According to r2SCAN, IrPtSn$_4$ in P4/mmm, tetragonal (-1.6% biaxial strain in the (001) plane) has a theoretical bandgap energy of 0.00 eV.

At the LDA level, Na4PdPtH4 in Cmmm (remark: doubtful: it includes the strain energy of another functional's geometry) shows a heat of formation of -0.34 eV atom⁻¹.

According to r2SCAN, NbVC in P4/nmm, tetragonal has a heat of formation of -0.58 eV atom⁻¹.

At the MS1 level, Al$_5$As$_3$Se$_3$ in Pmm2, orthorhombic shows a hole eff. mass (directional harmonic avg.) of 1.044 m_e.

According to HSE06, Ba3Sc4O9 in R-3 has a theoretical direct band gap of 5.343 eV.

According to optB88-vdW, BFCl$_2$ in Cmcm, orthorhombic (at 3 GPa) (remark: without LO-TO splitting) has a highest Γ-point phonon frequency of 1186 cm-1.

At the r2SCAN level, O3-NaCoO2 in R-3m (+2% biaxial strain in the (0001) plane) shows an energy relative to the unstrained structure of 8.787 meV/atom and a mean in-plane stress (negative in compression) of 7.558 GPa.

According to PBEsol, TiSi$_2$C$_3$ in P3m1, trigonal has a single-crystal elastic constant C13 of 98.28 GPa, a single-crystal elastic constant C33 of 405.4 GPa, a single-crystal elastic constant C44 of 24.74 GPa and a Hill-averaged Poisson ratio of 0.339.

According to PBEsol, HfRh4Zn2Al in P4/mmm has an average DOS within approximately ±0.2 eV of the Fermi level of 0.215 states/eV per atom, a Voigt–Reuss–Hill shear modulus of 91.37 GPa, an aggregate Young's modulus Y (VRH) of 238.8 GPa, a single-crystal elastic constant C11 of 329.2 GPa, a single-crystal elastic constant C12 of 118.2 GPa and a single-crystal elastic constant C13 of 166.1 GPa.

According to CAM-B3LYP, MgCd2S3 in P3m1 has a lowest q = 0 optical phonon frequency ν$_{opt}$ (minus sign if imaginary) of 31.42 cm-1.

According to LDA, Ca$_4$SeSF$_4$ in Cmmm, orthorhombic (remark: doubtful: it includes the strain energy of another functional's geometry) has a mixing energy relative to Ca$_2$SeF$_2$ and Ca$_2$SF$_2$ in the I4/mmm structure of 3.343 meV/atom.

According to PET-OMAD-S (machine-learned potential), ordered Mg$_{0.5}$Zn$_{0.5}$In$_2$O$_4$ in F$\bar{4}$3m, cubic (-1.5% uniaxial strain along [111]) has a V/N of 12.7 Å³/atom.

According to LDA (VWN), CuZn2Si in Pmm2 has an average DOS within approximately ±0.2 eV of the Fermi level of 0.310 states/eV per atom and an average Fermi velocity of 9.366 10⁵ m/s.

According to MACE-MPA-0 (machine-learned potential), Ba$_2$SrRuO$_6$ in R$\bar{3}$, rhombohedral (remark: not the ground state; without LO-TO splitting) has a highest Γ-point phonon frequency of 685 cm-1.

At the PET-OMAD-S (machine-learned potential) level, titanium mononitride shows a bulk modulus B$_0$ of 283 GPa. In experiments on it, the bulk modulus is 318 GPa (rock-salt).

According to rMS-RPBEl, TaWN$_2$ in Pmn2$_1$, orthorhombic has a heat of formation of -0.17 eV atom⁻¹.